First-principles data

Q: What does HSE06@PBE give for Ga₄TeSe₂S (P3m1, No. 156) (P3m1 order with 0% unlike pairs)?
A: The calculated band gap is 1.12 eV.

Q: What does GW (G₀W₀@PBEsol) give for 2H-WTe₂?
A: The calculated band gap is 1.15 eV.
Experimentally, WTe2 (1T', 6-layer polytype) has a band gap of 0.06 eV (quantum spin Hall monolayer on bilayer graphene/6H-SiC, scanning tunneling spectroscopy).